With rev-vdW-DF2, we obtain for the surface step H₂O* + I* ⟶ HI* + OH* on NiAl(100) terminated by Al (remark: this method missed its lab check; a lower minimum lies just before the saddle; no saddle was found on the path) an E_a along the proposed path (from separately adsorbed reactants) of 0.89 eV.

With rev-vdW-DF2, we obtain for the reaction H2* + Br* → HBr* + H* on Sc/Si-terminated ScSi(010) (axes c < a < b) (remark: this method missed its lab check; probably too high; no saddle, and the path may rise further) an E_a along the proposed path (from separately adsorbed reactants) of 2.14 eV.